First-principles data

trigonal ZrAlN2 [P-3m1], N-site C (C_{N}), 25% C doping
functional: DFT-PBE
DOS within ~0.4 eV of EF: 0.214 states/eV per atom

Ru3IrO8 [R-3]
functional: DFT-PBE
lattice parameter a: 6.906 angstrom
c: 8.465 angstrom